1. trigonal KSrBiBr₆ (P312, no. 149): CAM-B3LYP calculated band gap 7.10 eV